When BaAg2HfS4 (I222) is calculated with r²SCAN, the magnetic moment per atom is 0.00 μ_B/atom.

When monoclinic Na$_{2}$Ge$_{2}$O$_{5}$ (P2$_{1}$/c, #14) is calculated with HSE06, the magnetic moment per atom is 0.00 μ_B/atom.

When CsHS4 (P1) is calculated with r2SCAN+rVV10, the magnetic moment per atom is 0.00 μ_B/atom.

When monoclinic Lu$_{2}$CrO$_{6}$ (P2$_{1}$/m, #11) is calculated with r2SCAN+U, the magnetic moment per atom is 0.00 μ_B/atom.

We ran r2SCAN+rVV10 on trigonal CuAlS$_{2}$ (P3m1, #156) and found that its magnetic moment per atom is 0.00 μ_B/atom.

When monoclinic Ba$_{3}$GaN$_{3}$ (P2$_{1}$/c, #14) is calculated with r2SCAN+rVV10, the magnetic moment per atom is 0.00 μ_B/atom.

We ran r2SCAN+D4 on SiTe2 (P63mc) and found that its magnetic moment per atom is 0.00 μ_B/atom.

We ran r²SCAN on tetragonal Zr$_{2}$VSi$_{2}$ (P4/mbm, #127) and found that its magnetic moment per atom is 0.00 μ_B/atom.

We ran r2SCAN+rVV10 on monoclinic CuNbMo$_{2}$Se$_{6}$ (Pm, #6) and found that its magnetic moment per atom is 0.00 μ_B/atom.

We ran r2SCAN+U on orthorhombic CsVO$_{2}$ (P2$_{1}$2$_{1}$2$_{1}$, #19) and found that its magnetic moment per atom is 0.00 μ_B/atom.

We ran optB86b-vdW on 2H-VSe2 (P63/mmc) (remark: the magnetic order is undecided) and found that its magnetic moment per atom is 0.30 μ_B/atom.

We ran r²SCAN on monoclinic HfTa$_{2}$Nb$_{2}$W$_{12}$Os$_{2}$ (C2/m, #12) and found that its magnetic moment per atom is 0.00 μ_B/atom.

When monoclinic FeTaO$_{4}$ (P2/c, #13) is calculated with HSE06, the magnetic moment per atom is 0.00 μ_B/atom.

We ran r2SCAN+rVV10 on orthorhombic Ra$_{2}$CdO$_{3}$ (Imm2, #44) and found that its magnetic moment per atom is 0.00 μ_B/atom.

We ran HSEsol on spinel Lu$_{2}$MgS$_{4}$ and found that its magnetic moment per atom is 0.00 μ_B/atom.

When triclinic Cu$_{24}$AsSe$_{6}$S$_{5}$ (P1, #1) is calculated with r²SCAN, the magnetic moment per atom is 0.00 μ_B/atom.

We ran r²SCAN on cubic Sc$_{3}$Ni$_{8}$Si$_{4}$ (Fm$\bar{3}$m, #225) and found that its magnetic moment per atom is 0.00 μ_B/atom.

When tetragonal RuTaO$_{4}$ (P$\bar{4}$2$_{1}$m, #113) is calculated with r²SCAN, the magnetic moment per atom is 0.00 μ_B/atom.

We ran r2SCAN+rVV10 on FeAl6Ge4S12 (I-43m) and found that its magnetic moment per atom is 0.00 μ_B/atom.

When monoclinic LaWO$_{4}$Cl (P2$_{1}$/c, #14) is calculated with r²SCAN, the magnetic moment per atom is 0.00 μ_B/atom.

We ran r2SCAN+rVV10 on rhombohedral Mg$_{2}$GaSbO$_{6}$ (R3, #146) and found that its magnetic moment per atom is 0.00 μ_B/atom.

We ran r²SCAN on ZrCuGe2 (P4/nmm) and found that its magnetic moment per atom is 0.00 μ_B/atom.

When tetragonal K$_{7}$CuTa$_{8}$O$_{24}$ (P4mm, #99) is calculated with r²SCAN, the magnetic moment per atom is 0.00 μ_B/atom.

We ran r²SCAN on orthorhombic TaNi$_{2}$Ru (Cmcm, #63) and found that its magnetic moment per atom is 0.20 μ_B/atom.

When rhombohedral Li$_{2}$Ti$_{5}$B$_{12}$ (R$\bar{3}$m, #166) is calculated with r2SCAN+rVV10, the magnetic moment per atom is 0.00 μ_B/atom.

When orthorhombic TlCuS (Cmcm, #63) is calculated with r2SCAN+rVV10, the magnetic moment per atom is 0.00 μ_B/atom.

We ran r²SCAN on orthorhombic CoNiSi (Pnma, #62) and found that its magnetic moment per atom is 0.21 μ_B/atom.

When CuNi2CoTe8 (P-3m1) is calculated with r2SCAN+rVV10, the magnetic moment per atom is 0.00 μ_B/atom.

When TaWB2 (P21/m) is calculated with r²SCAN, the magnetic moment per atom is 0.00 μ_B/atom.

When monoclinic Li$_{15}$CuAl$_{16}$O$_{32}$ (P2, #3) is calculated with HSE06, the magnetic moment per atom is 0.00 μ_B/atom.

When monoclinic ordered Cs$_{0.5}$K$_{0.5}$Ca$_{3}$GeAs (P2/m, #10) is calculated with r²SCAN, the magnetic moment per atom is 0.00 μ_B/atom.

When trigonal CaCu$_{2}$SnS$_{4}$ (P3$_{1}$21, #152) is calculated with HSE06, the magnetic moment per atom is 0.00 μ_B/atom.